First-principles data

1. Fe2CrO4 (Imma), start: HSE06: spin-polarised G0W0 from HSE06 (with PBEsol+U's spin-orbit coupling added) fundamental gap from one-shot GW on top of HSE06 including spin–orbit effects 1.90 eV, splitting between majority- and minority-spin CBMs (HSE06-based G0W0, SOC included) 1.77 eV, separation between the CBM and the lowest empty d state in spin-orbit-corrected one-shot GW starting from HSE06 0.00 eV
2. rhombohedral NaVF3 (R3c), start: HSE06: spin-polarised G0W0 from HSE06 (with PBE+U's spin-orbit coupling added) fundamental gap from one-shot GW on top of HSE06 including spin–orbit effects 5.79 eV, splitting between majority- and minority-spin CBMs (HSE06-based G0W0, SOC included) 0.00 eV, separation between the CBM and the lowest empty d state in spin-orbit-corrected one-shot GW starting from HSE06 2.43 eV
3. CdMnOF2 (I212121), start: HSE06: spin-polarised G0W0 from HSE06 (with PBEsol+U's spin-orbit coupling added) fundamental gap from one-shot GW on top of HSE06 including spin–orbit effects 3.65 eV, splitting between majority- and minority-spin CBMs (HSE06-based G0W0, SOC included) 0.00 eV
4. monoclinic FeF2 (C2/m), start: HSE06: spin-polarised G0W0 from HSE06 (with PBE+U's spin-orbit coupling added) fundamental gap from one-shot GW on top of HSE06 including spin–orbit effects 5.27 eV, splitting between majority- and minority-spin CBMs (HSE06-based G0W0, SOC included) 0.73 eV, separation between the CBM and the lowest empty d state in spin-orbit-corrected one-shot GW starting from HSE06 1.67 eV